Calculated properties

crystal	space group	theory	result
CaBiF5	P21/c	r2SCAN meta-GGA	shortest Bi–F distance 2.16 Å; shortest Ca–F distance 2.27 Å
trigonal BaRuVO6	P312, No. 149	r2SCAN meta-GGA	shortest V–O distance 1.88 Å; shortest Ru–O distance 1.94 Å; shortest Ba–O distance 2.68 Å
tetragonal BaMg2Zr2O7	I4/mmm, No. 139	r2SCAN meta-GGA	shortest Zr–O distance 2.08 Å; shortest Mg–O distance 2.11 Å; shortest Ba–O distance 2.96 Å
monoclinic Cs2AgF8	C2/m, No. 12	r2SCAN meta-GGA	shortest Ag–F distance 1.91 Å; NN F–F separation 1.93 Å; shortest Cs–F distance 2.92 Å
SrMoON2	P21/c	r2SCAN meta-GGA	shortest Mo–N distance 1.77 Å; shortest Mo–O distance 1.93 Å; shortest Sr–O distance 2.48 Å
monoclinic RbAg(SeO4)2	C2/m, No. 12	r2SCAN meta-GGA	shortest Se–O distance 1.61 Å; shortest Ag–O distance 2.01 Å; shortest Rb–O distance 2.90 Å
Sr2Pd4BiSb3	P-4m2	r2SCAN meta-GGA	shortest Pd–Sb distance 2.63 Å; shortest Pd–Bi distance 2.77 Å; shortest Sr–Pd distance 3.48 Å
cubic CeEuF6	Fm-3m, No. 225	r2SCAN meta-GGA	shortest Ce–F distance 2.25 Å; shortest Eu–F distance 2.30 Å
SrZn11Al	C2/m	r2SCAN meta-GGA	NN Zn–Zn separation 2.56 Å; shortest Zn–Al distance 2.61 Å; shortest Sr–Zn distance 3.19 Å
monoclinic BaYAgSe3	P21/m, No. 11	r2SCAN+rVV10	shortest Ag–Se distance 2.65 Å; shortest Y–Se distance 2.86 Å; shortest Ba–Se distance 3.26 Å
cubic BaPdAl	P213, No. 198	r2SCAN meta-GGA	shortest Pd–Al distance 2.49 Å; shortest Ba–Pd distance 3.09 Å
orthorhombic La2GeSi2	Cmcm, No. 63	r2SCAN meta-GGA	NN Si–Si separation 2.34 Å; shortest Ge–Si distance 2.55 Å; shortest La–Si distance 3.13 Å
monoclinic Na2CdPaSe4	P2/m, No. 10	r2SCAN+rVV10	shortest Cd–Se distance 2.83 Å; shortest Pa–Se distance 2.85 Å; shortest Na–Se distance 2.93 Å
Pd2AgSn8	C2/m	r2SCAN meta-GGA	shortest Pd–Sn distance 2.71 Å; shortest Ag–Sn distance 2.83 Å
Sc2Pt2Zn3	C2/m	r2SCAN meta-GGA	shortest Pt–Zn distance 2.57 Å; shortest Sc–Pt distance 2.78 Å
orthorhombic MnCrO4	Cmcm, No. 63	r2SCAN+U	shortest Cr–O distance 1.62 Å; shortest Mn–O distance 2.08 Å
orthorhombic HfRuPtCu	Pmmm, No. 47	r2SCAN meta-GGA	shortest Hf–Ru distance 2.70 Å; shortest Pt–Cu distance 2.70 Å
orthorhombic Sr3CuZn2	Pnma, No. 62	r2SCAN meta-GGA	shortest Cu–Zn distance 2.55 Å; shortest Sr–Cu distance 3.19 Å
hexagonal Sn2TaNbS4	P-6m2, No. 187	r2SCAN meta-GGA	shortest Nb–S distance 2.47 Å; shortest Ta–S distance 2.47 Å; shortest Sn–S distance 2.79 Å
calcium-ferrite-type CaCo2O4	-	r2SCAN+U	shortest Co–O distance 1.90 Å; shortest Ca–O distance 2.32 Å
triclinic La5Gd3O12	P1, No. 1	r2SCAN meta-GGA	shortest Gd–O distance 2.28 Å; shortest La–O distance 2.37 Å
monoclinic Sm2Mo3O12	-	r2SCAN meta-GGA	shortest Mo–O distance 1.74 Å; shortest Sm–O distance 2.38 Å
tetragonal Dy2Ti2O5Se2	I4/mmm, No. 139	r2SCAN meta-GGA	shortest Ti–O distance 1.80 Å; shortest Dy–O distance 2.42 Å; shortest Dy–Se distance 2.89 Å
tetragonal La2RuPdC	P4/mmm, No. 123	r2SCAN meta-GGA	shortest Ru–C distance 1.93 Å; shortest La–C distance 2.65 Å; shortest La–Pd distance 3.28 Å
monoclinic Ca2PaPuN4	P2/m, No. 10	r2SCAN meta-GGA	shortest Pa–N distance 2.31 Å; shortest Pu–N distance 2.44 Å; shortest Ca–N distance 2.52 Å
monoclinic Cu2O(SeO3)	P21/c, No. 14	r2SCAN+U	shortest Se–O distance 1.69 Å; shortest Cu–O distance 1.93 Å
trigonal Ba3ZnRuIrO9	P-3m1, No. 164	r2SCAN meta-GGA	shortest Ru–O distance 1.90 Å; shortest Ir–O distance 1.93 Å; shortest Zn–O distance 2.08 Å; shortest Ba–O distance 2.89 Å
Ti4CAs2	Pbam	r2SCAN meta-GGA	shortest Ti–C distance 2.03 Å; shortest Ti–As distance 2.55 Å
triclinic In(NH3)3Cl3	P-1, No. 2	r2SCAN+rVV10	shortest N–H distance 1.02 Å; shortest In–N distance 2.22 Å; shortest H–Cl distance 2.32 Å
V8Mo3	C2/m	r2SCAN meta-GGA	shortest V–Mo distance 2.50 Å; NN V–V separation 2.58 Å
rhombohedral Na2ZrI6	R-3, No. 148	r2SCAN+rVV10	shortest Zr–I distance 2.88 Å; shortest Na–I distance 3.15 Å
hexagonal TaVGeC	P63mc, No. 186	r2SCAN meta-GGA	shortest V–C distance 2.07 Å; shortest Ta–C distance 2.18 Å; shortest V–Ge distance 2.58 Å